Computed values

Crystal	Case	Functional	Remark	BE(C 1s) relative to E_vac of the surface prior to adsorption (single-line experimental calibration) [eV]
HfO₂(-111) (monoclinic, clean surface)	C atom (bonded to O and Co) of intact adsorbed CoCp(CO)2, adsorbed at a surface density of 0.76 × 10¹⁴ per cm²	PBEsol ΔSCF on r²SCAN+rVV10 geometries	its lab check passed, but had no case like this; less sure, as electrons probably drifted into a level that the hole pulls down	291.61